Computed values

- Al4 Ir1 Ni1 Rh2(10$\bar{1}$0) slab (No. 166), slab thickness = 6.0 Å: HSE06 density of states within about 0.2 eV of the Fermi energy 0.198 states/eV per atom
- Co1 Rh2, film, in (0001) orientation,, ≈13-Å-thick layer, film plane {111} in the underlying cubic frame, outermost Rh exchanged for Ru: PBEsol density of states within about 0.2 eV of the Fermi energy 1.324 states/eV per atom, near-E$_F$ spin polarization -15.91 %, highest spin magnetic moment among all atomic sites 1.739 Bohr magnetons
- SmZn2Al2 (I4/mmm): PBEsol (remark: not the ground state) density of states within about 0.2 eV of the Fermi energy 2.381 states/eV per atom, near-E$_F$ spin polarization 85.20 %, highest spin magnetic moment among all atomic sites 5.573 Bohr magnetons
- ZrMoSi (Pnma), (010) surface, 3.5 Å film: vdW-DF-C09 density of states within about 0.2 eV of the Fermi energy 0.735 states/eV per atom
- Cr (No. 223): LDA density of states within about 0.2 eV of the Fermi energy 0.708 states/eV per atom
- Fe4 Ir1, film, in (110) orientation,, ≈9-Å-thick layer, film plane {310} in the underlying cubic frame: r²SCAN density of states within about 0.2 eV of the Fermi energy 0.554 states/eV per atom, near-E$_F$ spin polarization -38.95 %, highest spin magnetic moment among all atomic sites 3.288 Bohr magnetons
- In1 Mn1 Ti2 (No. 123): PBEsol density of states within about 0.2 eV of the Fermi energy 0.510 states/eV per atom, avg. Fermi velocity v$_F$ 2.618 10⁵ m/s, Hill-averaged shear modulus G$_H$ 53.27 GPa, Young's modulus (Voigt–Reuss–Hill average) 141.0 GPa, C11 269.0 GPa, C12 65.74 GPa
- Al1 Y3(311) slab (No. 221), slab thickness = 8.5 Å: optPBE-vdW density of states within about 0.2 eV of the Fermi energy 1.463 states/eV per atom
- Bi2 Fe1(101) slab (No. 140), slab thickness = 8.7 Å: PBEsol density of states within about 0.2 eV of the Fermi energy 0.953 states/eV per atom, near-E$_F$ spin polarization -51.67 %
- Si1 Ti1 W1(001) slab (No. 62), slab thickness = 8.0 Å: PBEsol density of states within about 0.2 eV of the Fermi energy 0.582 states/eV per atom
- Mo1 Zn3(111) slab (No. 221), slab thickness = 11.0 Å: rev-vdW-DF2 density of states within about 0.2 eV of the Fermi energy 0.561 states/eV per atom
- In3 Mg4(001) slab (No. 71), slab thickness = 11.1 Å: r²SCAN (remark: doubtful) density of states within about 0.2 eV of the Fermi energy 0.459 states/eV per atom
- Bi2 Hg1(10$\bar{1}$0) slab (No. 164), slab thickness = 7.8 Å: PBEsol (remark: doubtful) density of states within about 0.2 eV of the Fermi energy 0.391 states/eV per atom
- S3 Zr2(010) slab (No. 12), slab thickness = 10.7 Å: r²SCAN density of states within about 0.2 eV of the Fermi energy 0.462 states/eV per atom
- Mo2 Nb3 W1(100) slab (No. 65), slab thickness = 6.8 Å: HSEsol density of states within about 0.2 eV of the Fermi energy 0.873 states/eV per atom
- F6 Li2 Nb1 (No. 162): PBEsol density of states within about 0.2 eV of the Fermi energy 1.499 states/eV per atom